Computed values

Formula  Space group  System  Functional  Remark  Result  measured
lanthanum lutetium phosphide (LaLuP2)  R-3m  -  DFT (r2SCAN)  -  formation enthalpy -1.78 eV per atom  -
SiGe11  C222  -  DFT (r2SCAN)  -  ρ_calc 5.071 g/cm³; mean NN distance 2.436 Å; a 5.652 Å; unit-cell parameter b 16.95 Å; cell parameter along the c axis 5.652 Å; average distance from the Si site to its 4 nearest neighbors 2.412 Å  -
osmium gold silicide (Os2Au5Si)  Pbam  -  PET-OMat-S (machine-learned potential)  -  Hill shear modulus 47.29 GPa; Young's modulus (Voigt–Reuss–Hill average) 129.9 GPa; Poisson's ratio from the Hill-averaged bulk and shear moduli 0.373; polycrystalline longitudinal sound velocity 3.649 km/s; polycrystalline shear wave velocity 1.640 km/s; Debye characteristic temperature from elastic data 216.6 K  -
Fe-Cu compound Fe3Cu  Fm-3m  -  DFT (PBEsol)  -  formation enthalpy 0.17 eV per atom  -
HfSi6C3Ge4  Cm  -  SevenNet-0 (machine-learned potential)  -  Hill shear modulus 19.09 GPa; Young's modulus (Voigt–Reuss–Hill average) 54.19 GPa; Poisson's ratio from the Hill-averaged bulk and shear moduli 0.419; polycrystalline longitudinal sound velocity 5.079 km/s; polycrystalline shear wave velocity 1.893 km/s; Debye characteristic temperature from elastic data 259.4 K  -
GaIn5P4Sb2  Pmm2  (010) biaxial strain, ε = -0.8%  DFT (r2SCAN)  -  a 4.296 Å; unit-cell parameter b 4.241 Å; cell parameter along the c axis 17.99 Å; ρ_calc 5.122 g/cm³; mean NN distance 2.584 Å; d_min(P–first shell) 2.442 Å  -
tin beryllium sulfide (SnBeS2)  R-3m  external pressure of 1.5 GPa  DFT (r2SCAN)  -  volume per atom 17.6 Å³ per atom  -
BaSrNb4O12 (SBN50)  P2/m  (100) biaxial strain, ε = +2.4%  BEEF-vdW  -  theoretical bandgap 2.53 eV  unstrained Ba0.5Sr0.5Nb2O6 (alloy, P4bm): optical gap 3.4 eV (indirect, with tail to 2.6 eV, photoelectrolysis quantum efficiency)
InScC3N6  Cm  -  vdW-DF-cx  doubtful  hole effective mass (harmonic mean over directions) 1.394 m0  -
magnesium thallium cadmium fluoride (MgTl2CdF6)  P4/mmm  -  GAM  -  CBM effective mass 0.53 m0  -
barium copper phosphide (Ba3Cu2P4)  C2/m  -  PET-OMat-S (machine-learned potential)  -  formation enthalpy -0.71 eV per atom  -
AgLuOSe  P4/nmm  -  DSH  -  theoretical bandgap 2.17 eV  -